We ran harmonic transition-state theory on optB88-vdW//rev-vdW-DF2 on the reaction BCl* → B* + Cl* on Rh(100) (remark: the same calculation in rev-vdW-DF2 missed its lab check on barriers; the saddle has no imaginary mode on a rigid slab) and found that its log10 of the rate constant of the forward reaction in s⁻¹ at 200 °C is 9.0, its log10 of the rate constant of the forward reaction in s⁻¹ at 300 °C is 9.6, its log10 of the rate constant of the forward reaction in s⁻¹ at 400 °C is 10.0 and its log10 of the reverse rate constant in s⁻¹ at 300 °C, per site at unit coverages is 4.6.

We ran PBEsol on the band of the antisymmetric Si-O stretch of O bonded to two Si (mixed with the rock of CH3 bonded to N; one mode per cell) at the reacting site after the step O-SiMe3* + SiH(NMe2)3 → O-SiH(NMe2)2* + SiMe3(NMe2) (earlier: SiMe3(NMe2) binds at O-H and loses NMe2 as HNMe2) on hydroxylated α-cristobalite SiO2(101) (single silanols, 4.9 OH/nm²) (1.6 nm² cell) (remark: not checked against measurements; the product may have lower forms) and found that its out-of-plane IR intensity per cell is 180 km/mol.

When a Cu_i-La_Hf pair in m-HfO2 (net spin 0 μB at charge +2 and 1 μB at charge +1, in a metastable form at charge +1) is calculated with r2SCAN (remark: such energies were too low in their lab check), the vertical transition energy for radiative electron capture, initial charge state +2 is 2.98 eV.

When an In atom (bonded to 5 O; 2.52 Å from the defect) at interstitial H (charge +1; as a hydroxyl; nearest metals Ga at 2.3 Å, In at 2.5 Å, In at 2.5 Å, Ga at 2.6 Å and Ga at 2.8 Å) in a-InGaZnO (In:Ga:Zn = 1:4:1) is calculated with LAK on r²SCAN geometries (remark: such values missed their lab check, which had only other elements; a learned potential made the glass), the C_Q(¹¹⁵In) is 204 MHz.

When an O atom (neighbours In at 2.03 Å (which has 5 O), In at 2.04 Å (5 O), In at 2.16 Å (6 O); 3.88 Å from the defect) at an O vacancy (charge 0; the missing O was bonded to 1 In and 2 Ga; nearest metals In at 1.4 Å, Ga at 1.8 Å, Ga at 2.3 Å, In at 3.5 Å and In at 3.5 Å) in a-InGaZnO (In:Ga:Zn = 3:1:1) (1 eV broadening, energy scale calibrated to ZnO's measured peak) is calculated with r²SCAN with half a core hole (remark: not checked against measurements; a learned potential made the glass; it may ionize in a larger cell), the absolute height of the 1st of 3 peaks in the oxygen K-edge absorption spectrum is 0.89 Mb, the oxygen K-edge photoabsorption cross section at peak 2 of 3 is 0.78 Mb and the O K-edge XAS peak height (absolute cross section, 3rd of 3 peaks) is 0.85 Mb.

We ran optB88-vdW//rev-vdW-DF2 on the reaction H2* → 2 H* on Al/Cu-terminated η2-CuAl(001) (axes b < c < a) (remark: the same calculation in rev-vdW-DF2 missed its lab check) and found that its forward barrier Ea,fwd, referenced to the adsorbed reactant is 0.47 eV and its transition-state energy relative to the gas-phase reactant is 0.40 eV.

We ran rev-vdW-DF2 with HSE06 band edges on the Sc_Sb defect in antimonselite (Sb2Se3) (on the 4c site with 5 Se neighbours at a mean 2.84 Å, with the pure elements as reservoirs) (remark: not checked against measurements) and found that its formation energy for EF in the middle of the band gap is -3.12 eV and its thermodynamically stable charge state at EF = E_VBM + Eg/2 is 0.00 e.

We ran HSE06 on a Si vacancy close to the Si(001)/SiO2 interface in model no. 3 (3.4 Å into the Si from interface 1, at a site bonded to 4 Si) (remark: one site in one model; a nearby site is lower; a lower state of another sort isn't counted; includes a wider rearrangement of the stack; this method missed its lab check) and found that its vertical transition level relative to the Si valence band maximum, q = 0 → -1 is 1.21 eV, its reorganisation energy released in charge state -1 after vertical charge transition from 0 is 0.29 eV, its vertical transition level relative to the Si valence band maximum, q = -1 → 0 is 0.61 eV, its reorganisation energy released in charge state 0 after vertical charge transition from -1 is 0.30 eV and its configuration coordinate displacement ΔQ for the 0/-1 transition is 4.3 amu^½ Å.